Calculated properties

B-site Pt (Pt_{B}) in zinc-blende BN was studied in r²SCAN, where its shortest Pt–N bond length, q = -1 equals 1.91 Å, its Δr(Pt) from the lattice site, q = -1 equals 0.12 Å, its shortest Pt–N bond length, q = -2 equals 1.94 Å, its Δr(Pt) from the lattice site, q = -2 equals 0.03 Å, its shortest Pt–N bond length, q = -3 equals 1.96 Å and its Δr(Pt) from the lattice site, q = -3 equals 0.02 Å.